Simulation summary

| compound | symmetry | case | method | volume [Å³/atom] |
|---|---|---|---|---|
| MnCd2I5Cl | Cm | -1.5% uniaxial deformation along [100] | r2SCAN+rVV10 | 33.5 |